Calculated properties

When a Si dangling-bond site (neighbours: two C, one O) near the SiO2-on-3C-SiC(001) interface (0.8 Å into the 3C-SiC from interface 2) is calculated with TASK (remark: one site in one model; the same calculation in HSE06 failed its lab check), the transition level above valence band of 3C-SiC (+1/0) is 1.69 eV.